DFT results

Cu2InAlO4 (#10) was studied in DFT (PBEsol), where its average electron effective mass equals 0.57 m₀.
MgZr2Ti (#123) was studied in PBEsol+DMFT, where its largest long-lived d-shell local moment in the paramagnetic state equals 0.083 μ_B, its maximum instantaneous local moment of a d shell equals 1.626 μ_B and its quasiparticle mass enhancement equals 1.033.
YTaAs (I4/mmm) was studied in DFT (LDA), where its volume per atom equals 19.5 Å^3/atom.
Within DFT (LDA), In4Al3N2Sb5 (#160) (remark: doubtful: it includes the strain energy of another functional's geometry) is found to have an E_form of 0.10 eV/atom.
Within SCAN+rVV10, KN3 (R-3m) is found to have a reciprocal of the direction-averaged inverse hole effective mass of 2.158 m₀.
Ni5Ag (P4/mmm) was studied in DFT (r2SCAN), where its E_form equals 0.14 eV/atom.
Within PET-OMAD-S (machine-learned potential), Zr3Pd4Bi4 (#121) is found to have an E_form of -0.53 eV/atom.
Within hybrid DFT (HSE06), Mn4Pd4BiSb3 (#215) is found to have a magnetic moment of 1.43 Bohr magnetons per atom.
Within DFT (PBEsol), Pd5Ag3 (#65) is found to have a lowest Γ-point phonon frequency excluding acoustic modes (imaginary reported as negative) of 92.78 cm⁻¹.
Within PBEsol0, BaZnO2 (barium zinc oxide) (#152) is found to have a calculated E_g^dir of 4.740 eV.
RbHS (rubidium bisulfide) (#63) (biaxially strained by +1% in the (001) plane) was studied in DFT (LDA), where its volume per atom equals 23.2 Å^3/atom.
Na2ThBr5Cl (#8) was studied in PET-OMat-S+D3(BJ) (machine-learned potential), where its incompressibility equals 12 GPa.
CdI2-type SiS2 (P-3m1) (at 3 GPa) was studied in r²SCAN+D3(BJ), where its a-axis lattice constant equals 3.245 angstrom, its length of lattice vector c equals 5.546 angstrom, its mass density equals 3.027 g/cc, its average nearest-neighbor distance ⟨d_NN⟩ equals 2.285 angstrom, its min. Si–1NN distance equals 2.285 angstrom and its d_max from Si to its first coordination shell equals 2.285 angstrom. Measurements on SiS2 (Ibam) at ambient pressure find a density of 2020 kg/m³ (298 K).
Within MN15-L, Pd2B (#58) (uniaxially strained by -1% along [001]) is found to have an average DOS within approximately ±0.2 eV of the Fermi level of 0.249 states/eV per atom.
Within DFT (PBEsol), Hf3TiCN3 (P4/mmm) (remark: without LO-TO splitting) is found to have a highest phonon wavenumber at q = 0 (without LO–TO splitting) of 714 cm⁻¹.
Within DFT (LDA), MgWF6 (#225) (remark: without LO-TO splitting) is found to have a highest phonon wavenumber at q = 0 (without LO–TO splitting) of 731 cm⁻¹.